Computed values

r2SCAN+U predicts that monoclinic NiWO$_4$ has a net magnetic moment μ of 0.00 μ_B/atom. r²SCAN predicts that Ti$_2$N$_2$F [C2/m] has a net magnetic moment μ of 0.00 μ_B/atom. r²SCAN predicts that SrTi2O5 [Cmcm] has a net magnetic moment μ of 0.00 μ_B/atom. r2SCAN+rVV10 gives TaNi$_2$TeSe [Pnma] a net magnetic moment μ of 0.00 μ_B/atom. r²SCAN gives La$_2$(SeO$_3$)$_3$ [P$\bar{1}$] a net magnetic moment μ of 0.00 μ_B/atom. r²SCAN gives AlSnPO$_6$ [P312] a net magnetic moment μ of 0.00 μ_B/atom. r²SCAN predicts that Sc$_8$MoB$_{12}$O$_3$ [P$\bar{3}$m1] has a net magnetic moment μ of 0.00 μ_B/atom. r²SCAN predicts that KNbS$_2$ [P2$_1$/m] (remark: the magnetic order is undecided) has a net magnetic moment μ of 0.00 μ_B/atom.